Computed values

With r²SCAN, we obtain for I<sub>C</sub> in 3C-CSi [F-43m] (net charge +1 e) an I self-force constant (same in all directions) of 19.0 eV/Å².